Computed values

formula, space group, case, method, E_form (EF at midgap) [eV]
α-KHF2, -, "H vacancy, in the growth that favours it most", r2SCAN with HSE06 band edges, -0.04
Na3AsS3, P213, "interstitial H, in the growth that favours it most", r2SCAN with HSE06 band edges, 1.59